First-principles data

## aqueous conversion of [Ge(C6H5O)(OH)3(H2O)] (trigonal bipyramidal, singlet, ligand bound by 1 phenolic O) to [Ge(C6H5O)(OH)3] (tetrahedral, singlet, ligand bound by 1 phenolic O), balanced by liquid water; ligand, in any protonation state: phenolate
r2SCAN-D4/SMD//B3LYP-D4 with no outer waters results
remark: not checked against measurements
change in standard Gibbs free energy at 25 °C: -13.9 kJ/mol